Crystal	System	Theory	Remark	Mean Sn–host bond distance, first atomic layer (threefold site) [Å]
InN (0001) surface, 2×2, In adatoms, otherwise adsorbate-free	neutral Sn atom on In's site, in-plane supercell area 1.30 nm²	r2SCAN+rVV10	its electronic state is in doubt; the polar slab has an unscreened field	2.21